| compound | space group | system | method | remark | result |
|---|---|---|---|---|---|
| atomic O adsorbed on TiN(111), with a full layer of F in the places of the next N | - | surface concentration 1.08E14 cm-2 | vdW-DF2 | not checked against measurements; an idealized termination; a bond of the surface opens | adsorption energy (negative if bound) -5.78 eV; adsorption energy E_ads, with ½ E(O2) as the adsorbate reference -3.08 eV |
| polar orthorhombic (Pca21) Hf0.5Zr0.5O2 with Y on 12.5% of the cation sites and compensating vacancies on 3.12% of the O sites | - | (111) film at -2% biaxial strain, one quasi-random Hf14Zr14Y4O62 cell | r2SCAN+rVV10 | - | effective coordination number (ECN) of Y 6.9; mean bond length around Y 2.279 Å; effective coordination number (ECN) of Hf 6.5; mean bond length around Hf 2.112 Å; effective coordination number (ECN) of Zr 6.6; mean bond length around Zr 2.134 Å |
| HF adsorbed on Si-terminated Mo3Si(110) | - | - | rev-vdW-DF2 | - | d(F–H) in the adsorbate 0.95 Å |
| gas-phase dissociative ionization e⁻ + InH2(iPr) → InH2 + iPr⁺ + 2 e⁻ | - | - | r2SCAN-D4//ωB97X-D3(BJ) | not checked against measurements | thermochemical threshold at 0 K 9.41 eV |
| wurtzite GaN with Zn on 8.33% of the cation sites and Hf on 8.33% of the cation sites | - | stress-free, one quasi-random Ga40Zn4Hf4N48 cell | DFT-PBEsol | not checked against measurements | vL along c at constant D 7.08 km/s |
| a-InGaZnO4 cooled at a rate of 3 × 10¹² K/s | - | O atom (bonded to 2 In and 2 Zn; 3.80 Å from the defect) at an O vacancy holding two H (charge +2; as one H on metal and a hydroxyl; the missing O was bonded to 2 In, 1 Ga and 1 Zn; nearest metals Ga at 1.9 Å, Zn at 2.1 Å, In at 2.3 Å, In at 2.5 Å and Zn at 3.3 Å) | DFT-r2SCAN | such values missed their lab check; a learned potential made the glass | C_Q(¹⁷O) -2.99 MHz; asymmetry parameter η of the electric field gradient tensor 0.33 |
| α-quartz SiO2(0001) with 9.7 Q2 silanols (OH groups) per nm² | - | etch step (*O)2SiF(OH) + HF(g) + H2O(g) → (*O)SiF2(OH) + *OH + H2O(g) (HF breaking the Si-O back bond, with H2O as the proton's relay), surface area of 1.44 nm² per cell | RPBE//r2SCAN+rVV10 | r2SCAN+rVV10 missed its lab check on barriers; a higher saddle may lie on the way; the saddle covers only a later part of the step; the saddle covers only part of the step | Ea,rev (from the adsorbed products) 0.76 eV |
| Sc/F co-substituted polar orthorhombic HfO2, Sc at 12.5% of the cation sublattice and F at 6.25% of the anion sublattice | - | σ = 0, Hf28Sc4O60F4 SQS (one configuration), homogeneous P reversal through Pbcm, O anions traversing the metal planes | r2SCAN+rVV10 | - | volume per cation at the transition state 32.51 Å^3; computed band-gap energy (at the transition state) 4.74 eV |
| wurtzite BeO doped with 16.7% Zn on the cation sites | - | fully relaxed, single Be40Zn8O48 SQS | r2SCAN+rVV10 | not checked against measurements | lattice constant a 2.780 Å; c lattice parameter 4.507 Å |
| gaseous Zr(CH2tBu)Cl3 | - | name: trichloro(neopentyl)zirconium | B2GP-PLYP-D3(BJ)//ωB97X-D3(BJ) | not checked against measurements | vertical ionization energy 9.51 eV; adiabatic ionisation energy to the rearranged cation 8.60 eV; EA (vertical) 0.59 eV; EA_adiab 1.14 eV; VDE of the anion 1.64 eV |
| elementary step SiF2N(CH3)2* + * → N(CH3)2* + SiF2* on tetragonal WSi2(112) with Si termination | - | - | RPBE//rev-vdW-DF2 | not checked against measurements | ΔrE for separately adsorbed species 0.11 eV |
| gas-phase ion-pair formation e⁻ + Si(OH)3(OMe) → Si(OH)2(OMe)⁺ + OH⁻ + e⁻ | - | - | PBE0-D3(BJ)//ωB97X-D3(BJ) | not checked against measurements | thermochemical threshold at 0 K 10.62 eV |
| self-trapped holes (a peroxide at charge +2) in amorphous In-Ga-Zn oxide (In:Ga:Zn = 1:3:2) | - | on atoms within a few Å of an O site at the top of the valence band, originally bonded to Zn at 1.90 Å, Zn at 1.91 Å, In at 2.06 Å, Fermi level at the conduction band minimum, against the perfect film | HISS | a learned potential made the glass; not checked against measurements, and a related check on crystals missed; one site in one model | E_f (q = +2) 5.48 eV |
| gas-phase dissociative ionization e⁻ + SnH2Me2 → SnHMe2⁺ + H + 2 e⁻ | - | - | r2SCAN-D4//ωB97X-D3(BJ) | not checked against measurements | thermochemical threshold at 0 K 9.89 eV |
| cyclo[C(C)CHCHCHCH] adsorbed on Ni-terminated δ-Ni2Si(100) (axes b < a < c) | - | - | RPBE//rev-vdW-DF2 | the same calculation in rev-vdW-DF2 missed its lab check | ΔE_form (ref. CH4(g) and H2(g)) 8.87 eV |
| CH3N on the Si-terminated (10-12) surface of TaSi2 | - | - | RPBE//rev-vdW-DF2 | the same calculation in rev-vdW-DF2 missed its lab check | formation energy referenced to gas-phase CH4, NH3 and H2 0.66 eV |
| CuAu-I ordered InGaAs2 | P-4m2 | vacancy of Ga, net spin 1 μB at charge -2 and 0 μB at charge -3 | r2SCAN + one-dimensional multiphonon theory with HSE06 coupling | one charge would lose its carrier to a band; from an extrapolated curve; other routes probably dominate; such values missed their lab check badly, and real capture can be far faster | hole capture cross section by direct multiphonon emission at 300 K for the defect in charge state -3 1.8e-17 cm² |
| cubic aluminum | Fm-3m, no. 225 | pair of substitutional molybdenum (replacing aluminum) and interstitial oxygen atoms, supercell, N_sites = 108 | DFT-r2SCAN | not checked against measurements; may not be converged with the k-mesh | binding energy Eb in the most energetically favorable arrangement identified (positive values indicate attraction) 0.051 eV |
| Cl substituting for Si at the (113) twin boundary in C54 TiSi2 | - | 1.4 solute atoms per nm², with a the shortest axis and c the longest | DFT-r2SCAN | not checked against measurements | most-stable-site segregation energy, bulk TiSi2 same-site reference, negative when bound -0.94 eV |
| bare CoSi2(111) slab whose topmost trilayer is Si–Co–Si | - | P atom (bonded to 3 H, and to Co of the surface) of intact adsorbed PH3, areal coverage of 0.91 per square nanometer | RPBE ΔSCF on r2SCAN+rVV10 geometries | its lab check passed, but had no case like this | P 2p3/2 core-level binding energy relative to EF (calibrated against one experimental peak) 130.75 eV |
| CuAu-ordered Ga0.5Al0.5As | - | tin dopant on an aluminum site (SnAl), alloy with an ordered atomic arrangement | DFT-HSE06 | this method missed its lab check | most positive stable charge state 1 e; minimum stable charge state 0.00 e |
| clean Mo(110) | - | MoO2Cl2 adsorbed on a full inhibitor layer of benzaldehyde (bound by benzaldehyde → C7H5O* + ½ H2; 2.0 per nm²), A = 1.54 nm² per cell | optB88-vdW//r2SCAN+rVV10 | not checked against measurements | E_ads of the molecule (negative = bound) -2.20 eV |
| third intermediate in the aqueous cleavage of the Ta-O bond of TaO(OH)2-OTaO(OH)2 (a cluster model of Ta2O5) by HF2⁻ | - | 3 further explicit waters, etchant at 1 mol/L, a path on which the metal first binds the new group; at this point: with the bond whole and a new group other than water on the metal | B3LYP-D4/C-PCM | - | internuclear distance of the scissile Ta–O bond to the leaving group 2.140 Å |
| diamond-cubic Ge | Fd-3m | Se on Ge's site, at the measured lattice, charge +2 | DFT-r2SCAN | - | mean QTAIM charge q(Ge) of 4 atoms 2.6 Å from the centre of the defect 0.17 e; mean QTAIM charge q(Ge) of 12 atoms 4.0 Å from the centre of the defect 0.00 e |
| GaAs (F-43m) with C on 3.7% of the As sites (8.1×10²⁰ cm⁻³) | - | periodic array of neutral dopants, at the undoped r2SCAN lattice, no spin-orbit coupling | TASK on r2SCAN geometries | not checked against measurements | EV − EF 0.248 eV; conduction band minimum relative to the Fermi level 1.485 eV |
| the reaction SiH3Cl* → SiH2Cl* + H* on Ni/Si-terminated NiSi(111) | - | - | harmonic transition-state theory on optB88-vdW//rev-vdW-DF2 | the same calculation in rev-vdW-DF2 missed its lab check on barriers; the saddle is mainly another motion than the bond's breaking | log10 of the forward rate constant in s⁻¹ at 200 °C 9.3; log10 of the forward rate constant in s⁻¹ at 300 °C 9.6; log10 of the forward rate constant in s⁻¹ at 400 °C 9.9; base-10 logarithm of the per-site reverse rate constant in s⁻¹ at 300 °C and unit coverages -0.2; log10 γ at 300 °C, γ = reaction probability per gas-surface collision -1.9 |
| aqueous [Cu(CN)3]²⁻ | - | trigonal planar, singlet, ligand bound by 3 C; ligand, in any protonation state: cyanide | ωB97M-V/SMD//B3LYP-D4 with no outer waters | - | Cu IAO atomic charge 0.67 e; average net charge per CN ligand from IAO population analysis -0.89 e |
| CH3C(O)CH2O adsorbed on Cu(111) | - | - | rev-vdW-DF2 | - | minimum adsorbate–surface O–Cu distance 2.03 Å; r_max(C–C), adsorbate-internal bonds 1.51 Å; r_max(C–O), adsorbate-internal bonds 1.39 Å |
| 3-layer stack of GaSe in AbbA BccB AbbA stacking | - | bottom-up stacking notation, uppercase anions | DFT (LDA) | not checked against measurements | a (fixed at the monolayer value) 3.706 Å; ΔV (top vacuum − bottom vacuum) 0.0 mV; 2D sheet polarization normal to the plane (positive toward the top) 0.000 pC/m |
| hexagonal La2O3 | P-3m1 | Mn on La's site, net spin 4 μB at charge 0 and 5 μB at charge -1 | DFT-r2SCAN | one vibration describes it poorly; from an extrapolated curve; such values missed their lab check | S (q = -1, from the q = 0 geometry) 81 |
| electron-induced dipolar dissociation of gaseous InH(NH2) into H⁻ and In(NH2)⁺ | - | - | ωB97M-V//ωB97X-D3(BJ) | not checked against measurements | thermochemical threshold at 0 K 8.23 eV |
| Si-terminated fluorite NiSi2(111) / one sheet of graphene / Si-terminated fluorite NiSi2(111) junction | - | listed from the bottom up, matched at 3:7:3 surface cells, strained by up to 0.7%, each crystal's close-packed rows turned from the last one's by 11° then 11°, the two leads aligned, taking the sheet's zigzag rows | r2SCAN + Landauer transport | this method missed its lab check on sharp joins of pure metals; an idealized interface; tunneling, so only an order of magnitude | resistance–area product (RA) 230 fΩ m²; average electron reflection coefficient 99.3 %; Landauer conductance per unit area 0.004320 ×10¹⁵ S/m² |